r²SCAN run on Ni2Au2In (P4/mbm) finished: real part of the relative permittivity at 633 nm = -3.0, imaginary part of the relative permittivity at 633 nm = 20
r²SCAN run on Zr3PbO (Cmcm) finished: interband imaginary permittivity ε″ at 3 eV = 14, interband imaginary permittivity ε″ at 5 eV = 8.3